Simulation summary

YAlCO in P6₃mc
functional: HSE06
ΔHf: -1.8 eV atom⁻¹

Cu₂ZnHg₃B₂Se₈ in C2
functional: MACE-MPA-0 (machine-learned potential)
ΔHf: -0.2 eV atom⁻¹

Pd₃Al in P4/mbm
functional: r2SCAN
remark: doubtful: it includes the strain energy of another functional's geometry
ΔHf: -0.6 eV atom⁻¹

CsRbIn₂As₂O in Cm
functional: r2SCAN
ΔHf: -0.9 eV atom⁻¹